α-quartz SiO2 (space group P3221), As on Si's site next to S on O's site, charge -1 by DFT-r2SCAN (remark: such values missed their lab check) → O 1s BE shift vs. the defect-free crystal in the initial-state approximation (single atom 2.2 Å from the defect centre, 3rd highest in value of 3 environments at this distance) -2.47 eV, initial-state ΔE_B(O 1s) w.r.t. perfect crystal (one atom at r = 2.2 Å from defect center, 2nd highest value of 3 site types at this r) -2.29 eV, O 1s binding energy shift from the defect-free crystal in the initial-state approximation, for one atom 2.2 Å from the defect centre (highest value of 3 site types at this distance) -1.37 eV, O 1s binding energy shift relative to defect-free bulk in the initial-state approximation (single atom 3.4 Å from the defect centre) -0.93 eV, O 1s binding energy shift relative to defect-free bulk in the initial-state approximation (single atom 3.5 Å from the defect centre) -0.96 eV, O 1s binding energy shift relative to defect-free bulk in the initial-state approximation (single atom 3.6 Å from the defect centre) -0.80 eV